Calculated properties

Calculations on a (001)-oriented surface of ScNi3 in P41212, no. 92 with r²SCAN yield a surface energy of 2.11 J/m².
Calculations on the (100) surface of TlO(OH) in Pnma with r2SCAN+rVV10 yield a surface energy of 0.64 J/m².
Calculations on the (11-20) surface of Sr3Ca3RhPd2 in P-62m with r²SCAN yield a surface energy of 0.55 J/m².
With r²SCAN, we obtain for a (110)-oriented surface of PdCd15Ge8Si8P32 in P-4, no. 81 a surface energy of 0.76 J/m².
With r2SCAN+rVV10, we obtain for a (110)-oriented surface of IrSiTe in C2/c, no. 15 a surface energy of 1.21 J/m².
With r2SCAN+rVV10, we obtain for a (11-20)-oriented surface of NaAl2SnP3 in R3m, no. 160 a surface energy of 1.00 J/m².
Calculations on a (20-1)-oriented surface of Ac4Mg7Ge6 in C2/m, no. 12 with r²SCAN yield a surface energy of 0.82 J/m².
With r²SCAN, we obtain for a (100)-oriented surface of Mn6Ni16Si7 in Fm-3m, no. 225 a surface energy of 2.30 J/m².
With r²SCAN, we obtain for a (211)-oriented surface of CuGe in P213, no. 198 a surface energy of 0.08 J/m².
Calculations on a (100)-oriented surface of TlTa2S4 in Pmc21, no. 26 (another cut) with r²SCAN yield a surface energy of 0.29 J/m².
Calculations on a (010)-oriented surface of Li3Nb2VO6 in Cmcm, no. 63 with r²SCAN yield a surface energy of 1.84 J/m².
With r²SCAN, we obtain for a (10-12)-oriented surface of Os3AlSi2 in P-3m1, no. 164 a surface energy of 2.19 J/m².
With r²SCAN, we obtain for a (11-22)-oriented surface of strontium digermanide (SrGe2) in P-3m1, no. 164 a surface energy of 0.62 J/m².
Calculations on a (111)-oriented surface of Fe5SiN6 in C2, no. 5 with r²SCAN yield a surface energy of 1.77 J/m².
Calculations on a (113)-oriented surface of ZnAu2O4 in Fddd, no. 70 with r²SCAN yield a surface energy of 0.80 J/m².
Calculations on the (101) surface of Ag15Cd8ZnGe7BSe32 in P1 with r²SCAN yield a surface energy of 0.32 J/m².
Calculations on a (100)-oriented surface of La3BN in Pnma, no. 62 with r²SCAN yield a surface energy of 0.73 J/m².
Calculations on the (11-20) surface of SiO2 in P6222 with r²SCAN yield a surface energy of 0.97 J/m². Measurements on SiO2 (quartz, P3121) find a surface energy of 0.76 J/m² (single crystal, (11-20) face, 298 K, double cantilever cleavage).
Calculations on the (0001) surface of Ca3Sn2Te4 in R-3m with r²SCAN yield a surface energy of 0.45 J/m².
Calculations on the (100) surface of Sr(NO3)2 in Pa-3 with r2SCAN+rVV10 yield a surface energy of 0.39 J/m².
Calculations on a (10-12)-oriented surface of Ca10(AsO4)6(O2) in P-3, no. 147 with r²SCAN yield a surface energy of 0.83 J/m².
With r²SCAN, we obtain for a (001)-oriented surface of ZnBeTe2 in Cmmm, no. 65 a surface energy of 0.30 J/m².
Calculations on the (110) surface of MgBeSi2As4 in I-4 with r²SCAN yield a surface energy of 0.79 J/m².
With r2SCAN+rVV10, we obtain for a (331)-oriented surface of LiPtIn2 in Fm-3m, no. 225 (remark: perhaps lowered by a distortion) a surface energy of 0.96 J/m².
Calculations on a (001)-oriented surface of CaYAlSi in Amm2, no. 38 with GGA-PBEsol yield a surface energy of 0.73 J/m².
Calculations on a (10-1)-oriented surface of Co4GaGeAs2 in Pm, no. 6 with r2SCAN+rVV10 yield a surface energy of 1.85 J/m².
Calculations on a (010)-oriented surface of ZnIn2SnN4 in Pmn21, no. 31 with r2SCAN+rVV10 yield a surface energy of 1.70 J/m².
Calculations on a (210)-oriented surface of thallium tungstate (Tl2WO4) in P212121, no. 19 with r2SCAN+rVV10 (remark: perhaps lowered by a distortion) yield a surface energy of 0.36 J/m².
With r²SCAN, we obtain for a (111)-oriented surface of Y2Ni2O7 in Fd-3m, no. 227 (no spin) (remark: may be polar) a surface energy of 1.41 J/m².
With r²SCAN, we obtain for a (011)-oriented surface of HfW2O6 in P21/c, no. 14 a surface energy of 2.13 J/m².
Calculations on a (113)-oriented surface of HfPt5Si in P4/mmm, no. 123 with r²SCAN yield a surface energy of 1.67 J/m².
With GGA-PBEsol, we obtain for a (111)-oriented surface of CoRhGa2 in Fm-3m, no. 225 a surface energy of 1.76 J/m².